1. TMS–N(CC(F)(F)F)CC(F)(F)F (225 °C): B3LYP-D3(BJ) energies with OrbMol vibrations in transition-state theory log10 of the selectivity for oxide 6.36
2. GeMe(OMe)2(NHMe), 200 °C: B3LYP-D3(BJ) saddle energies with OrbMol vibrations in transition-state theory log10 of the selectivity for oxide 6.33
3. SiMe(NMe2)3, 200 °C: B3LYP-D3(BJ) energies with OrbMol vibrations in transition-state theory log10 of the selectivity for oxide 11.1
4. SiH2Cl(NMe2), 150 °C: B3LYP-D3(BJ) energies with OrbMol vibrations in transition-state theory log10 of the selectivity for oxide 0.51